Compound; Space group; System; Theory; Remark; Isotropic hyperfine parameter a for zirconium-91 [MHz]
ordered Hf₀.₅Zr₀.₅O₂; Pc, no. 7; tantalum atom occupying a hafnium lattice site, polar orthorhombic phase, Hf and Zr in alternate (001) planes, charge -2, spin 1/2, about C1 symmetry, nucleus: Zr with 7 O at 2.04 to 2.25 Å, 3.4 Å from the atom with the most spin; PBEsol on HSE06 geometries; "hardly checked against measurements for such a metal; this charge is never the stable one; the isotropic part is numerically unsure by about 3 MHz; the isotropic part lacks core polarization"; -11.9
monoclinic ZrO₂; P2₁/c, no. 14; barium atom occupying a zirconium lattice site, charge -1, spin 1/2, about C1 symmetry, nucleus: Zr with 7 O at 2.05 to 2.23 Å, 2.19 Å from the atom with the most spin; PBEsol on HSE06 geometries; "this charge is never the stable one; the isotropic part is numerically unsure by about 3 MHz; the isotropic part lacks core polarization"; 5.21
zircon (ZrSiO₄); -; nitrogen atom occupying an oxygen lattice site next to a nitrogen atom occupying an oxygen lattice site, charge +1, spin 1/2, about C1 symmetry, nucleus: Zr with 7 O at 2.10 to 2.29 Å and 1 N at 2.43 Å, 3.3 Å from the atom with the most spin; PBEsol on HSE06 geometries; "a lower, rearranged state exists; the isotropic part is numerically unsure by about 3 MHz; the isotropic part lacks core polarization"; -27.3